## (111)-oriented NiRhAs surface in P4/nmm, top layer As, then Rh
r2SCAN results
shift of the outer As atoms toward the vacuum, relative to the slab midplane: -0.07 Å

## Ni$_{3}$Mo$_{2}$O$_{8}$(TeO$_{3}$) in C2/m, (11-1) face, top layer O, then NiO, O and NiO$_{2}$
r2SCAN+U results
surface energy γ: 0.65 J m-2

## wurtzite GaN, cadmium dopant on a gallium site
DD-RSH-CAM results
transition level ε(+1/0) measured from the VBM: 0.60 eV
donor ionization energy (+1/0): 3.03 eV
acceptor ionization energy (0/-1): 1.02 eV
transition level ε(0/-1) measured down from the CBM: 2.61 eV
measured: GaN (P63mc): defect level above the valence band 550 meV (for Cd, acceptor on Ga site, low concentration); GaN (wurtzite, P63mc): defect level above the valence band 0.55 eV (for Cd, acceptor, Ga site)

## (0001)-oriented Sb$_{2}$Se$_{3}$ surface in R-3c, top layer Sb, then 3 Se, from the bulk band edges
HSE06 results
electron affinity χ: 3.64 eV
measured: Sb2Se3 (Pnma): electron affinity 4.15 eV

## MgSiO3 in Pbca, interstitial Mg, in the growth that favours it most
r2SCAN with HSE06 band edges results
remark: further charges may be stable
energy of defect formation with the Fermi level at the gap centre: 1.31 eV

## Mn in P4132, (111) surface, ending in 3 Mn over Mn
r2SCAN results
work function φ: 4.01 eV
measured: Mn (I-43m): work function 3.83 eV (average of many determinations)

## Sr3BiN in Pm-3m, N vacancy
r2SCAN+rVV10 with HSE06 band edges results
remark: further charges may be stable
unpaired-spin count for q = +2: 1

## bixbyite In$_{2}$O$_{3}$ in Ia-3, magnesium dopant on an indium site next to a carbon dopant on an oxygen site
HSE06 results
remark: C_O–Mg_In(+5) may not be converged
total magnetic moment in charge state +5: 0 Bohr magnetons